{"compound": "VW₄Mo₂", "space_group": "P1̄", "method": "DFT (r2SCAN)", "elastic stiffness constant C45 [GPa]": -11.3, "elastic stiffness constant C46 [GPa]": -18.1, "elastic stiffness constant C56 [GPa]": -0.9}